Simulation summary

According to GGA-PBE, face-centered cubic Ti(001) (6.1-Å-thick slab) has a work function φ of 3.67 eV. Experiment gives Ti (P63/mmc) a work function of 4.14 eV (mean of literature values, contact potential).
According to r2SCAN meta-GGA, orthorhombic Ge1 Ni1 Pd1 Si1(010) (Pmc2₁) (5.9-Å-thick slab) has a work function φ of 4.24 eV.
At the GGA-PBEsol level, CsCl-type TiZn(110) (6.6-Å-thick slab) shows a work function φ of 4.42 eV.
At the GGA-PBEsol level, the (11-20) surface of Al2Cu (P-3m1) (7.1 Å film) shows a work function φ of 4.25 eV.
At the GGA-PBE level, sulfur at the tellurium position (STe) (5-fold site) in a sheet of lanthanum telluride (LaTe₃) (1/24 substitution) shows a work function φ of 5.02 eV.
At the GGA-PBEsol level, the (101) surface plane of tetragonal nickel boride (Ni₂B) (I4/mcm) (4.8-Å-thick slab) shows a work function φ of 5.06 eV.
According to revPBE, face-centered cubic Co(111) (10.2-Å-thick slab) has a work function φ of 4.89 eV. Experiment gives Co (fcc, Fm-3m) a work function of 5 eV.
According to PW91, a slab model of the (112̄0) surface of tantalum boride (TaB₂) (thickness ≈ 9 Å, Mn substituted for the outermost Ta) has a work function φ of 5.36 eV.
At the GGA-PBEsol level, a neutral oxygen vacancy defect (VO) (site 4 of 5) in a sheet of niobium oxide (Nb₂O₅) (28 atoms per supercell) (remark: doubtful) shows a work function φ of 4.98 eV.
According to PBE+D3(BJ), a sheet of CuSnO2 (P4mm) (1 layer) (remark: doubtful) has a work function φ of 5.06 eV.
At the revPBE level, WC-type NbN(112̄0) (P6̄m2) (10.3-Å-thick slab) shows a work function φ of 3.51 eV. In experiments on NbN (phase not stated), the work function is 3.92 eV.
At the r2SCAN+D3(BJ)-ATM level, the (11-20) surface of ZrTaNb2N4 (P3m1) (6.0 Å film) shows a work function φ of 3.91 eV.